* unsupported (011) nanosheet comprising 8 cationic layers of m-Hf₀.₅Zr₀.₅O₂ (P21/c), alternating Hf/Zr layers, coverage of 1 HF per 38 Å² surface cell on each side: r²SCAN on r²SCAN+rVV10 geometries (remark: not checked against measurements; sensitive to the arrangement of H) magnitude of the difference between its faces' vacuum levels 0.06 eV